Formula, Space group, System, Functional, Remark, Result, measured
SiO2, Cmc21, "neutral O-site vacancy (site 1 of 5), 24-atom supercell", DFT-PBEsol, -, computed widest gap in the density of states around EF 5.389 eV; computed energy gap between occupied and unoccupied states 5.389 eV, undoped SiO2 (phase not stated): band gap 9.0 eV (300 K)
SnZnCa, Pnma, "(001) surface plane, 4.0 Å thick layer", HSEsol, -, computed lowest direct band-gap energy E_dir 0.806 eV, -
Au4Cu, I4/mmm, "(101) surface, 11.3 Å film", DFT-PBEsol, -, E_vac − EF 5.1 eV, -
CoZrSi, P4/nmm, "(100) surface plane, 16.7 Å thick layer", DFT-HSE06, doubtful: it includes the strain energy of another functional's geometry, surface energy 2.5 J m-2, -
La3Cu2Zn7, C2/m, "Ni substituting for Cu, 1 in 6", DFT-r2SCAN, doubtful: it includes the strain energy of another functional's geometry, substitution energy E_sub -0.1 eV, -
CsRb4I5, R-3m, "(11-20) surface, 10.4 Å film", DFT-PBEsol, -, surface energy 0.2 J m-2, -
SrB2MnO6, R-3, "neutral Mn-on-Sr antisite defect, vs. pure elements, 40 atoms/cell", TPSS, doubtful: it includes the strain energy of another functional's geometry, defect formation energy 4.8 eV, -
TlKS, P21/m, "(100) surface plane, 22.2 Å thick layer", DFT-HSE06, -, E_vac − E_VBM 3.7 eV, -
Ni3PtCo, R3m, "(11-20) surface plane, 5.1 Å thick layer", DFT-HSE06, -, computed band gap Eg 0.0 eV, -
GaInTe3, C2, "(100) surface plane, 12.8 Å thick layer", DFT-HSE06, -, computed lowest direct band-gap energy E_dir 0.737 eV, -
Ge10Si5C, Pm, "neutral Ge-site vacancy (site 6 of 10), vs. pure elements, 64 atoms/cell", DFT-r2SCAN, -, defect formation energy 2.2 eV, -
ordered Ba1.5Sr0.5CaMg, Immm, -, vdW-DF-cx, doubtful: it includes the strain energy of another functional's geometry, formation energy referenced to the Immm phases of Ba3Sr3Mg2 and Ba3Ca3Mg2 -1.432 meV per atom, -
Y3GaSi3, Imm2, "(100) surface, 9.7 Å film", DFT-HSE06, -, E_vac − EF 3.7 eV, -
Ti10ON, P-1, -, r²SCAN+rVV10, -, ΔEf -0.9 eV per atom, -
LaCo2As2, I4/mmm, "(101) surface, 11.2 Å film", optB86b-vdW, doubtful: it includes the strain energy of another functional's geometry, surface energy 1.3 J m-2, -
PtCuSb, F-43m, "(110) surface plane, 8.6 Å thick layer", HSEsol, doubtful: it includes the strain energy of another functional's geometry, surface energy 1.1 J m-2, -
ordered In0.5Ga0.5As, Pmm2, "Cd substitutional on In (site 1 of 2), 1 out of 6", PET-MAD-S 1.6 (machine-learned potential), -, substitution energy E_sub 0.8 eV, -
TiSc3N4, Cmmm, "neutral Sc-site vacancy (site 2 of 2), vs. pure elements, 32 atoms/cell", DFT-r2SCAN, -, defect formation energy 5.8 eV, -
ordered Zn0.4Hg0.6S0.2Te0.8, Cm, -, DFT-r2SCAN, -, average volume per atom 31 Å3/atom, -
KTlCdSnTe4, I222, "(010) surface, 16.8 Å film", DFT-HSE06, -, average distance from each atom to its closest neighbor 2.976 Å; film thickness (nucleus to nucleus) 15.99 Å; minimum distance between any two atoms 2.746 Å, -
CuAg2FrSe2, C2/m, "neutral Ag-on-Cu antisite defect, 24-atom supercell", DFT-HSE06, -, computed widest gap in the density of states around EF 2.667 eV; computed energy gap between occupied and unoccupied states 2.667 eV, -
CuAu5, P-62m, "(10-10) surface plane, 8.5 Å thick layer", r²SCAN+SOC, doubtful, density of states N(E) averaged over approximately EF ± 0.2 eV 0.290 states/eV per atom, -
Ir5Sc2P2, P4/mmm, "Ag substitutional on Ir (14-fold site), 1 out of 20", DFT-PBEsol, -, substitution energy E_sub 0.4 eV, -
Rb4RhO4, C2/m, -, SCAN, -, max. atomic spin moment ms 1.627 μ_B; 50th-percentile optical transition energy 5.905 eV, -